Simulation summary

r2SCAN predicts that Sc4In2O9 [P-3c1] has a total magnetic moment per atom of 0.00 μB per atom.
r²SCAN+rVV10 with HSE06 band edges gives a D03 Fe3Si(110)/cubic GaAs(110) stack (remark: this method failed a lab check: a barrier's change between two metals on one substrate) a Schottky barrier height for electrons of 0.259 eV and a Schottky barrier height for holes of 1.05 eV.
r²SCAN+rVV10 with HSE06 band edges gives tetragonal CdSnP2(110)/cubic InP(110) an Ev(film) - Ev(substrate) of 0.0387 eV and an Ec(film) - Ec(substrate) of -0.144 eV.
r²SCAN+rVV10 predicts that hexagonal MoS2(0001) on zinc-blende ZnTe(111)B has a work of separation per unit area of 0.153 J m⁻², a closest atomic contact across the interface of 2.43 Å and an interface dipole of -0.898 eV.
r2SCAN gives the Ti3W/amorphous HfO2 interface (remark: a learned potential made the glass) a vacuum work function of the separated metal slab of 3.61 eV and an unrelaxed W_sep of 3.88 J m⁻².
r²SCAN+rVV10 predicts that tetragonal BaTiO3(110) on orthorhombic BaCu2Se2(100) has a work of separation per unit area of 1.48 J m⁻², a closest atomic contact across the interface of 2.51 Å and an interface dipole of -0.209 eV.
r²SCAN+rVV10 with HSE06 band edges predicts that cubic CdSe(110)/cubic BaSnO3(110), lattice match 2 has an Ev(film) - Ev(substrate) of 1.80 eV and an Ec(film) - Ec(substrate) of 0.609 eV.
r²SCAN+rVV10 with HSE06 band edges predicts that a MgI2/MoTe2 van der Waals heterostructure (remark: this method failed a lab check: barrier for holes) has an Ev(bottom layer) - Ev(top layer) of 1.72 eV.
r²SCAN+rVV10 with HSE06 band edges predicts that trigonal PtS2(0001)/TiO2(100) (P42/mnm) has an Ev(film) - Ev(substrate) of 2.34 eV and an Ec(film) - Ec(substrate) of 0.167 eV.
r2SCAN gives Pr3NiTe [Cmcm, orthorhombic] (remark: 4f moments left out; the magnetic order is undecided) a total magnetic moment per atom of 0.07 μB per atom.
r²SCAN+rVV10 predicts that rhombohedral B6P(10-11) on rock-salt MgO(100) has a work of separation per unit area of 0.493 J m⁻², a closest atomic contact across the interface of 2.66 Å and an interface dipole of 0.273 eV.
r²SCAN+rVV10 predicts that hexagonal Hf(0001) on hexagonal AuSn(10-10) has a work of separation per unit area of 2.98 J m⁻², a closest atomic contact across the interface of 2.80 Å and a CPD of 0.154 eV.
r²SCAN+rVV10 with HSE06 band edges predicts that monolayer α-In2Se3 (octahedral In down) on Cr(110) (remark: the sheet didn't stay whole; this method failed a lab check: a barrier's change between two contacts, against spectra) has a Schottky barrier height for electrons of 0.455 eV and a Schottky barrier height for holes of 1.08 eV.
r²SCAN+rVV10 predicts that CaI2 on GaS has a binding energy per unit area of 9.47 meV/Å^2, a vertical distance between the layers of 3.66 Å and an interface dipole of -0.0280 eV.
r²SCAN+rVV10 gives fcc Pd(100) on olivine-type Ca2GeO4(100), lattice match 2 a closest atomic contact across the interface of 2.27 Å and an interface dipole of 2.66 eV.
r2SCAN gives ScTa2C3 [Immm, orthorhombic] a density of 10.77 g cm⁻³, a formation energy with respect to competing phases of -10 meV atom⁻¹, a cohesive energy of 7.93 eV atom⁻¹ and a Fermi-level density of states of 0.23 per eV per atom.
r²SCAN+rVV10 with HSE06 band edges predicts that tetragonal CuAlS2(101)/trigonal BaMg2Bi2(10-11) has an Ev(film) - Ev(substrate) of -2.02 eV and an Ec(film) - Ec(substrate) of 0.547 eV.
HSE06 + SOC predicts that the In0.875Al0.125P0.75Sb0.25/InAs interface, coherently strained to (001)-oriented InAs has an Ec(second layer) - Ec(first layer) of -0.553 eV, an Ev(first layer) - Ev(second layer) of 0.0519 eV, a calculated bandgap of the first layer of 0.801 eV and a calculated bandgap of the second layer of 0.300 eV.
r²SCAN+rVV10 predicts that cubic ThN(100) on tetragonal SnO(001) (remark: this method failed a lab check: work of separation) has a work of separation per unit area of 0.928 J m⁻².
r²SCAN+rVV10 with HSE06 band edges gives orthorhombic RbO(011)/hexagonal BN(0001) an Ev(film) - Ev(substrate) of 3.83 eV and an Ec(film) - Ec(substrate) of 1.82 eV.
r²SCAN+rVV10 predicts that P4/nmm SrHCl(001) on P63/mmc MoSe2(0001) has a work of separation per unit area of 0.240 J m⁻², a closest atomic contact across the interface of 3.51 Å and an interface dipole of 0.0577 eV.
r²SCAN+rVV10 gives Pm-3m TiTc(110) on Fm-3m CaS(100) (remark: this method failed a lab check: work of separation) a work of separation per unit area of 1.30 J m⁻².
r²SCAN+rVV10 predicts that Pnnm Zr2Se(100) on P4/n SrBr2(110) has a closest atomic contact across the interface of 2.83 Å and an interface dipole of 1.57 eV.
r2SCAN predicts that EuOsSi2 [P21/m, monoclinic] has an average volume per atom of 18.6 Å³ per atom.
r²SCAN+rVV10 predicts that hexagonal NiAs(10-10) on fcc Cu(110), lattice match 2 has a work of separation per unit area of 2.44 J m⁻², a closest atomic contact across the interface of 2.33 Å and a CPD of 0.557 eV.
r²SCAN+rVV10 with HSE06 band edges predicts that orthorhombic Sb2Se3(100)/rhombohedral Al2O3(0001) has an Ev(film) - Ev(substrate) of 1.33 eV and an Ec(film) - Ec(substrate) of -5.53 eV.
r²SCAN+rVV10 with HSE06 band edges predicts that a cubic HfN(100)/cubic RbCaF3(100) stack (remark: this method failed a lab check: a barrier's change between two metals on one substrate) has a Schottky barrier height for electrons of 0.307 eV and a Schottky barrier height for holes of 8.41 eV.
r²SCAN+rVV10 gives monoclinic MoO2(10-1) on wolframite NiWO4(120) (remark: this method failed a lab check: work of separation) a work of separation per unit area of 1.08 J m⁻².
HSE06 with r²SCAN's spin-orbit shift predicts that Mg(OH)2 on SnSe has a calculated bandgap of the bottom layer of 1.51 eV and a calculated bandgap of the top layer of 4.69 eV.
r²SCAN+rVV10 gives P42/mnm MoO2(100) on Pmmn RuB2(001) a work of separation per unit area of 1.61 J m⁻², a closest atomic contact across the interface of 2.06 Å and a CPD of 2.68 eV.
r²SCAN+rVV10 with HSE06 band edges predicts that rhombohedral CsGeI3(11-20)/cubic GaSb(110) has an Ev(film) - Ev(substrate) of -1.28 eV and an Ec(film) - Ec(substrate) of -0.830 eV.
r²SCAN+rVV10 predicts that MoS2 on PtS2 has a binding energy per unit area of 16.1 meV/Å^2, a vertical distance between the layers of 3.39 Å and an interface dipole of -0.0125 eV.